Stillinger-Weber (force field) run on monoclinic ordered CdS0.25Se0.25Te0.5 (space group Pm), pressurized to 0.5 GPa finished: volume = 29.6 Å³/atom
GFN1-xTB (tight binding) run on trigonal ordered InP0.5As0.5 (space group P3m1), uniaxial [0001] strain of -1.5% finished: volume = 27.1 Å³/atom
MS2 run on trigonal ordered In0.5Ga0.5P (space group P3m1) finished: volume = 23.1 Å³/atom
DFT (PBEsol) run on trigonal ordered Hf1.5Ti1.5C2 (space group P3m1) finished: volume = 13.6 Å³/atom